First-principles data

r²SCAN run on Zn₆Rh₃Ta₂Hf (Cmm2) finished: density = 11.41 g/cm³, mean distance to the nearest neighbour = 2.618 Å, lattice constant a = 4.260 Å, lattice constant b = 12.84 Å, lattice constant c = 6.606 Å, mean distance from Ta to its 14 nearest neighbours = 2.914 Å